DFT results

Compound, Symmetry, Case, Theory, Result
TiNb2V, F-43m, -, SevenNet-0 (machine-learned potential), softest optical mode frequency at q = 0 (negative if unstable) 107.7 cm⁻¹
Pb3SnSSe3, Cm, "(010) face, 8.5 Å thick", DFT-PBEsol, surface energy σ 0.34 J/m^2